Calculations on CoTi2Se4 (C2/m, no. 12) with DFT (r2SCAN) yield an incompressibility of 71 GPa.
With HSE06 with spin-orbit coupling where it matters, at 300 K, we obtain for AgZn2AlTe4 (I-42m, no. 121) a density of states effective mass of holes calculated with the HSE06 hybrid functional of 0.53 m_0.
Calculations on HfNiCu2(012) surface (Pmmn, no. 59) (spin-paired calculation) with DFT (r2SCAN) yield an E_surf of 1.96 J/m².
Calculations on CaNi4In (F-43m) with DFT (r2SCAN) yield a G-modulus of 56 GPa and a Young's modulus (Y) of 147 GPa.
With DFT (r2SCAN), we obtain for NbW (Pm-3m) a cell volume per atom of 16.8 Å³/atom.
Calculations on WSi(102) surface (P4/mmm, no. 123) with DFT (r2SCAN) yield a workfunction of 4.99 eV.
With DFT (PBEsol), we obtain for Ti3Al6Ge (Cmmm, no. 65) a magnetic moment of 0.00 μ_B/atom.
Calculations on the (100) surface of anhydrite (CaSO4) (Cmcm) with DFT (r2SCAN) yield an E_surf of 0.35 J/m².